formula & symmetry & method & remark & mixing enthalpy with respect to P6/mmm BaGa$_{2}$ and P6/mmm BaGe$_{2}$ [meV atom⁻¹] \\
\hline
Ba$_{4}$GaGe$_{7}$ & P$\bar{6}$m2, #187 & MACE-MPA-0 (machine-learned potential) & doubtful: the cell and its end members may not have kept one structure & -8.197 \\